First-principles data

PBEsol ΔSCF on r²SCAN+rVV10 geometries predicts that a C atom (in C6H18HfN3OZn; bonded to 3 H and N; one of 6 alike) of the adsorbed product of the step Zn-O-H* + Hf(NMe2)4 → Zn-O-Hf(NMe2)3* + HNMe2 (earlier: ZnMe2 binds at O-H and loses Me as CH4, then H2O replaces the grafted group's Me with OH, releasing CH4) on α-cristobalite SiO2(101) with 4.9 single silanols per nm² (coverage 0.61 per nm²) (remark: not checked against measurements; the product may have lower forms) has a ΔE_B(C 1s) vs. C bonded to 3 H and 1 N in Hf(NMe2)4(g) of 0.54 eV.
PBEsol ΔSCF on r²SCAN+rVV10 geometries gives a C atom (bonded to 4 C) of intact adsorbed tBuCOOH on surface-hydroxylated m-HfO2(-111) (2.3 OH_t and 2.3 OH_br per nm²) (surface coverage 0.76 nm⁻²) (remark: not checked against measurements; at best metastable, as a reacted form is lower) a core-level C 1s binding-energy shift (relative to C bonded to 4 C in gaseous tBuCOOH) of -0.64 eV.
RPBE ΔSCF on r²SCAN+rVV10 geometries predicts that a C atom (bonded to H, C and S, and to Ru of the surface; one of 2 alike) of intact adsorbed thiophene on adsorbate-free Ru (0001) facet (surface coverage 0.99 nm⁻²) (remark: not checked against measurements; at best metastable, as a reacted form is lower) has a core-level C 1s binding-energy shift (relative to C bonded to H, C and S in gaseous thiophene, after adding the adsorbate-free surface's work function) of -1.30 eV.